Simulation summary

ordered Co3Al2.5Ga1.5 (space group Pm), Pm site ordering, fraction of unlike pairs = 42%; PBEsol; heat of formation -0.43 eV/atom
cubic CsPbBr3; r²SCAN (remark: doubtful: it includes the strain energy of another functional's geometry); heat of formation -1.61 eV/atom
LaPtGa2 (space group Cmmm); HSE06 (remark: doubtful: it includes the strain energy of another functional's geometry); heat of formation -1.03 eV/atom
Ba2ZnSeO6 (space group Fm-3m); r²SCAN; heat of formation -1.98 eV/atom
Pb3Hg2S4Te (space group Imm2); r²SCAN; heat of formation -0.29 eV/atom
SrCu3 (space group R-3m); r²SCAN; heat of formation -0.06 eV/atom
InGa4PAs4 (space group R3m); PET-OMAD-S (machine-learned potential); heat of formation -0.28 eV/atom
Lu2SiSe (space group R-3m); PET-OMat-S (machine-learned potential); heat of formation -1.22 eV/atom
Ti6VAl5 (space group P2/m); r²SCAN; heat of formation -0.36 eV/atom
HfTi3C2N2 (space group R-3m); PET-OMat-S (machine-learned potential); heat of formation -1.34 eV/atom
Pb3Hg5S8 (space group P3m1); r²SCAN (remark: doubtful); heat of formation -0.28 eV/atom
NbCrMo6 (space group P4/mmm); PET-OMat-S (machine-learned potential); heat of formation 0.01 eV/atom